Formula & Space group & Case & Theory & E_surf [J m-2] \\
\hline
Ag2PtO3 & C2/m & (20-1) surface & r2SCAN & 0.81 \\
HfO (hafnium monoxide) & #189 & (11-20) face & r2SCAN & 1.80 \\